Calculated properties

| formula | space group | case | functional | energy relative to the unstrained structure [meV atom⁻¹] | ⟨σ_∥⟩ (tension positive) [GPa] |
|---|---|---|---|---|---|
| Zn₃S₂Se | No. 156 | -1% isotropic strain within the (0001) plane | Stillinger-Weber (force field) | 1.711 | -1.335 |